Simulation summary

LaTe₃, 2D sheet, fixed ThTe₃ cell by DFT-HSE06 (remark: doubtful: this k-mesh is coarse for a metal) → E_vac − E_F 5.90 eV
hexagonal MoC₂ (P6₂22, hexagonal) by AM05 → average DOS within approximately ±0.2 eV of the Fermi level 0.352 states/eV per atom
tetragonal CaCoO₂ (P4/mmm, tetragonal), -0.8% strain applied along the [100] axis by BLYP+U (remark: doubtful: it includes the strain energy of another functional's geometry) → strain energy per atom 2.969 meV per atom
rhombohedral LaYAl₂O₆ (R32, rhombohedral), -2.4% equibiaxial strain in (0001) by DFT (LDA) → calculated E_gap 4.37 eV
rhombohedral TiNb₅N₆ (R32, rhombohedral) by DFT (LDA) → E_f -1.66 eV atom⁻¹
ThAu2 (P6/mmm), at 6 GPa by SevenNet-0 (machine-learned potential) → lowest zone-center optical phonon frequency (negative if imaginary) 45.38 cm⁻¹
orthorhombic MnCoF₄ (Cmmm, orthorhombic) by DFT-PBEsol → atomic volume 12.0 A^3/atom
rhombohedral ordered Ge₀.₂Si₀.₈C (R3m, rhombohedral), P = 1.5 GPa by GFN1-xTB (tight binding) (remark: doubtful: it relaxed to a cell whose proportions differ from the given one's by over 8%) → average DOS within approximately ±0.2 eV of the Fermi level 0.266 states/eV per atom
trigonal ordered Si₀.₅Ge₀.₅ (P-3m1, trigonal) by MS2 → atomic volume 21.3 A^3/atom
hexagonal Ti₄TeO₃ (P-6m2, hexagonal) by SevenNet-0 (machine-learned potential) → G_H 26.50 GPa, E_Hill 75.42 GPa, elastic constant C11 183.7 GPa, elastic constant C12 159.6 GPa, elastic constant C13 135.0 GPa, elastic constant C33 245.2 GPa
B2 RuAl (Pm-3m, cubic), -1.5% equibiaxial strain in (111) by PET-MAD-S 1.6 (machine-learned potential) (remark: without LO-TO splitting) → maximum zone-center phonon frequency (no LO-TO splitting) 346 cm⁻¹
W3Pt (Pm-3m) by DFT-PBE → atomic volume 15.9 A^3/atom